Calculated properties

Al2SeS, sheet
functional: GGA-PBE
remark: doubtful
lattice constant b: 19.09 Å

NaCuO2 (C2/m), F replacing O, 16.7% F-doped
functional: GGA-PBE
lattice constant b: 2.819 Å
unit cell dimension c: 6.169 Å
mean distance between the dopant and its 2 nearest neighbours: 2.036 Å
relative change in mean atomic volume: 1.318 %

WSn3O8 (Pmmm), Ga replacing Sn (site 1 of 3), 11.1% Ga-doped
functional: GGA-PBEsol
lattice constant b: 6.717 Å
unit cell dimension c: 6.815 Å
mean distance between the dopant and its 6 nearest neighbours: 2.020 Å
relative change in mean atomic volume: -2.665 %

Au (Cmcm), Ag substituting for Au, under +0.8% of biaxial strain in the (11-20) plane, 12.5% Ag
functional: GGA-PBE
lattice constant b: 5.101 Å
unit cell dimension c: 4.912 Å
mean distance between the dopant and its 12 nearest neighbours: 2.943 Å

Ag3O4 (P21/c), Au substituting for Ag (site 2 of 2), 16.7% Au
functional: GGA-PBEsol
remark: doubtful
lattice constant b: 9.102 Å
mean distance between the dopant and its 4 nearest neighbours: 1.990 Å
relative change in mean atomic volume: 1.153 %

β-AuSe, Sb replacing Se, substituted fraction x = 1/18
functional: PBE+D3(BJ)
lattice constant b: 3.780 Å
mean distance between the dopant and its 3 nearest neighbours: 2.682 Å

InNbSe2Te2 (P2/m), I substituting for Te, 25% I
functional: PBE+D3(BJ)
remark: doubtful
lattice constant b: 3.773 Å
relative change in mean atomic volume: 3.235 %

TaNbO5 (Pmc2_1)
functional: r2SCAN meta-GGA
remark: doubtful
lattice constant b: 5.578 Å

GeSi6 (P1), Sb substituting for Ge (site 1 of 2), 1 in 4
functional: GGA-PBEsol
lattice constant b: 6.721 Å
mean distance between the dopant and its 4 nearest neighbours: 2.575 Å
relative change in mean atomic volume: 1.126 %

orthorhombic LaCrO3, N replacing O (site 2 of 2), 8.33% N-doped
functional: DFT-LDA
remark: not the ground state; doubtful
lattice constant b: 7.648 Å
mean distance between the dopant and its 2 nearest neighbours: 1.850 Å
relative change in mean atomic volume: -0.856 %

SnGeSeTe (Pmn2_1), Bi replacing Sn, 25% Bi-doped, at a (010) biaxial strain of -3% (ordered structure's axes)
functional: rev-vdW-DF2
remark: doubtful
lattice constant b: 11.90 Å

KLiNb2O6 (C2)
functional: GGA-PBEsol
remark: doubtful
lattice constant b: 9.576 Å

TaMo5 (Cmmm), Pb replacing Mo (next to 4 Mo and 4 Ta), 20% Pb-doped
functional: r2SCAN meta-GGA
remark: doubtful
lattice constant b: 13.47 Å

Hf2Te2HF3 (Fmmm)
functional: GGA-PBEsol
remark: doubtful
lattice constant b: 8.195 Å

AlGa2N3 (Fmm2)
functional: rVV10
lattice constant b: 9.777 Å
unit cell dimension c: 5.468 Å
volumetric mass density: 4.115 g cm⁻³
nearest-neighbor distance averaged over all atoms: 1.830 Å
average distance between Al and its 3 nearest neighbours: 1.810 Å

As2O3 (Fdd2)
functional: r2SCAN+D3(BJ)
remark: doubtful
lattice constant b: 17.70 Å

ordered WS0.5Se1.5 (Pmn2_1), Sb replacing Se (site 1 of 3), 8.33% Sb-doped
functional: PBE+D3(BJ)
remark: doubtful
lattice constant b: 12.72 Å

ordered In0.5Ga1.5O3 (Cm)
functional: GGA-PBEsol
lattice constant b: 3.175 Å
conventional unit-cell parameter β: 108.5 degrees

ordered Sn0.1Si0.4Ge0.5 (Cm), Sb replacing Si (site 1 of 4), substituted fraction x = 1/12
functional: GGA-PBEsol
lattice constant b: 4.061 Å
mean distance between the dopant and its 4 nearest neighbours: 2.652 Å
relative change in mean atomic volume: 2.593 %

SnPtS2Te2 (P2/m)
functional: rev-vdW-DF2
lattice constant b: 3.946 Å
unit cell dimension c: 6.682 Å
conventional unit-cell parameter β: 95.36 degrees